Computed values

Q: What does r²SCAN give for V$_5$C$_6$ (vanadium carbide) (Cmmm) (in the unit cell of V$_5$B$_6$)?
A: The mean nearest-neighbour distance is 1.877 angstrom and the average C-site bond length (first coordination sphere) is 1.980 angstrom.

Task: estimate the r²SCAN result for PtZn$_2$Cu$_4$ intermetallic (R3m) (in the unit cell of NiZn$_2$Cu$_4$).
Answer: mean nearest-neighbour distance 2.501 angstrom and average Pt-site bond length (12 nearest neighbors) 2.617 angstrom

Task: estimate the GGA-PBEsol result for ZrAuSn intermetallic (Pnma) (in the unit cell of ZrCuSn).
Answer: mean nearest-neighbour distance 2.660 angstrom and average Au-site bond length (10 nearest neighbors) 2.877 angstrom

Q: What does GGA-PBEsol give for GdSn (Pm-3m) (on the lattice of LaSn)?
A: The mean nearest-neighbour distance is 3.380 angstrom and the average Gd-site bond length (8 nearest neighbors) is 3.380 angstrom.

Q: What does r²SCAN give for Ruddlesden-Popper Sr$_2$MoO$_4$ (applied [110]–[001] shear of +2.4%)?
A: The mean nearest-neighbour distance is 2.135 angstrom, the distance from oxygen to the closest atom in its first coordination shell is 1.949 angstrom and the maximum distance from O to its first-shell neighbors is 2.114 angstrom.

Q: What does r²SCAN give for BAlN$_2$ (Pca2$_1$) (+3% biaxial strain in (001), no Poisson relaxation)?
A: The mean nearest-neighbour distance is 1.696 angstrom, the distance from boron to the closest atom in its first coordination shell is 1.613 angstrom and the maximum distance from B to its first-shell neighbors is 1.647 angstrom.

Task: estimate the r²SCAN result for HgSe (R3m) (on the lattice of CdSe).
Answer: mean nearest-neighbour distance 2.657 angstrom and average Hg-site bond length (4 nearest neighbors) 2.658 angstrom

Q: What does r²SCAN give for TiCu$_2$Ga$_5$ intermetallic (I4/mmm) (+1% biaxial strain in (001), no Poisson relaxation)?
A: The mean nearest-neighbour distance is 2.635 angstrom, the distance from copper to the closest atom in its first coordination shell is 2.600 angstrom and the maximum distance from Cu to its first-shell neighbors is 2.740 angstrom.

Task: estimate the rVV10 result for ZrPt$_4$Se$_8$Te$_2$ (P3m1) (in the unit cell of VPt$_4$Se$_8$Te$_2$).
Answer: mean nearest-neighbour distance 2.621 angstrom and average Zr-site bond length (6 nearest neighbors) 2.816 angstrom

Task: estimate the r²SCAN+D3(BJ) result for Zr$_2$Sn$_3$Se$_{10}$ (zirconium tin selenide) (C2/m) (under uniaxial strain of +1.6% in the [010] direction, other dimensions fixed).
Answer: mean nearest-neighbour distance 2.689 angstrom, distance from zirconium to the closest atom in its first coordination shell 2.642 angstrom and maximum distance from Zr to its first-shell neighbors 2.774 angstrom

Q: What does r²SCAN give for InGaF6 (R-3) (remark: doubtful: two programs disagree under PBEsol)?
A: The mean nearest-neighbour distance is 1.920 angstrom.

Q: What does r²SCAN give for lead(II) sulfite (P2$_1$/m) (applied [010]–[100] shear of +3.6%)?
A: The mean nearest-neighbour distance is 1.740 angstrom, the distance from sulfur to the closest atom in its first coordination shell is 1.530 angstrom and the maximum distance from S to its first-shell neighbors is 1.544 angstrom.

Task: estimate the GGA-PBEsol result for PuCo$_3$ intermetallic (R$\bar{3}$m) (+1.5% biaxial strain in (0001), no Poisson relaxation) (remark: doubtful).
Answer: mean nearest-neighbour distance 2.518 angstrom, distance from plutonium to the closest atom in its first coordination shell 2.815 angstrom and maximum distance from Pu to its first-shell neighbors 3.364 angstrom

Task: estimate the GGA-PBEsol result for Pd$_5$Ag$_2$Se (palladium silver selenide) (I4mm) (in the unit cell of Pd$_5$Ag$_2$Te) (remark: doubtful).
Answer: mean nearest-neighbour distance 2.534 angstrom

Task: estimate the GGA-PBEsol result for TiFeN (P4/nmm) (spins up-down-up-down).
Answer: mean nearest-neighbour distance 1.976 angstrom

Q: What does r²SCAN give for a sheet of HfTaS2Se2 (+1.2% biaxial strain in its plane)?
A: The mean nearest-neighbour distance is 2.537 angstrom, the out-of-plane distance between the outermost atoms is 3.240 angstrom, the distance from hafnium to the closest atom in its first coordination shell is 2.542 angstrom and the maximum distance from Hf to its first-shell neighbors is 2.669 angstrom.

Q: What does HSE give for Sn$_2$Cd$_2$S$_3$Se (Pmm2) (in the unit cell of Pb$_2$Cd$_2$S$_3$Se)?
A: The mean nearest-neighbour distance is 2.667 angstrom and the average Sn-site bond length (4 nearest neighbors) is 2.843 angstrom.

Task: estimate the GGA-PBEsol result for LuNi2 Laves phase (Fd-3m) (on the lattice of PuNi2).
Answer: mean nearest-neighbour distance 2.612 angstrom and average Lu-site bond length (16 nearest neighbors) 2.929 angstrom

Q: What does r²SCAN give for InAl$_6$P$_2$As$_5$ (Imm2) (in the unit cell of GaAl$_6$P$_2$As$_5$)?
A: The mean nearest-neighbour distance is 2.417 angstrom and the average In-site bond length (4 nearest neighbors) is 2.541 angstrom.

Q: What does GGA-PBEsol give for Co (Fm-3m) (-3% uniaxial strain along [001], other dimensions held)?
A: The mean nearest-neighbour distance is 2.417 angstrom, the distance from cobalt to the closest atom in its first coordination shell is 2.417 angstrom and the maximum distance from Co to its first-shell neighbors is 2.454 angstrom.

Q: What does r²SCAN give for BiVO$_3$ (bismuth vanadium oxide) (R3c) (in the unit cell of BiNiO$_3$)?
A: The mean nearest-neighbour distance is 2.026 angstrom and the average V-site bond length (6 nearest neighbors) is 1.963 angstrom.

Q: What does r²SCAN give for CrPtF6 (P-31c) (on the lattice of CoPtF6)?
A: The mean nearest-neighbour distance is 1.923 angstrom and the average Cr-site bond length (6 nearest neighbors) is 1.904 angstrom.

Task: estimate the r²SCAN result for andalusite (Al$_2$SiO$_5$) (applied [100]–[001] shear of +3.6%).
Answer: mean nearest-neighbour distance 1.698 angstrom, distance from silicon to the closest atom in its first coordination shell 1.620 angstrom and maximum distance from Si to its first-shell neighbors 1.644 angstrom

Task: estimate the GGA-PBEsol result for CoRh$_2$Se$_4$ (cobalt rhodium selenide) (C2/m) (applied [001]–[010] shear of +1.8%).
Answer: mean nearest-neighbour distance 2.422 angstrom, distance from rhodium to the closest atom in its first coordination shell 2.426 angstrom and maximum distance from Rh to its first-shell neighbors 2.741 angstrom

Task: estimate the r²SCAN result for Ca$_2$Ir$_3$As$_4$ (calcium iridium arsenide) (P4mm) (in the unit cell of Ca$_2$Co$_3$As$_4$).
Answer: mean nearest-neighbour distance 2.537 angstrom and average Ir-site bond length (first coordination sphere) 2.438 angstrom

Task: estimate the r²SCAN result for Fe$_3$GaN (iron gallium nitride) (Cmcm) (+1.5% biaxial strain in (001), no Poisson relaxation).
Answer: mean nearest-neighbour distance 2.058 angstrom, distance from gallium to the closest atom in its first coordination shell 2.498 angstrom and maximum distance from Ga to its first-shell neighbors 2.864 angstrom

Q: What does GGA-PBEsol give for Zr4CrMn3 (P4/mmm) (on the lattice of Mo4CrMn3)?
A: The mean nearest-neighbour distance is 2.558 angstrom and the average Zr-site bond length (8 nearest neighbors) is 2.565 angstrom.

Q: What does r²SCAN give for Ni4FeGa5 (P4/mmm) (on the lattice of Ru4FeGa5)?
A: The mean nearest-neighbour distance is 2.578 angstrom.

Q: What does GGA-PBEsol give for O′3-type Na$_3$SbCo$_2$O$_6$ (120° spin spiral)?
A: The mean nearest-neighbour distance is 2.114 angstrom.

Task: estimate the GGA-PBEsol result for PtTi$_4$Al$_5$ intermetallic (P4/m) (in the unit cell of PtNi$_4$Al$_5$).
Answer: mean nearest-neighbour distance 2.486 angstrom and average Ti-site bond length (8 nearest neighbors) 2.534 angstrom

Task: estimate the GGA-PBEsol result for Mn$_3$Al$_5$ intermetallic (Cmmm) (+1.5% biaxial strain in (001), no Poisson relaxation).
Answer: mean nearest-neighbour distance 2.613 angstrom, distance from manganese to the closest atom in its first coordination shell 2.564 angstrom and maximum distance from Mn to its first-shell neighbors 2.768 angstrom

Task: estimate the r²SCAN result for Pb$_2$ZnS$_2$Se (Cmc2$_1$) (in the unit cell of Cd$_2$ZnS$_2$Se).
Answer: mean nearest-neighbour distance 2.572 angstrom and average Pb-site bond length (4 nearest neighbors) 2.917 angstrom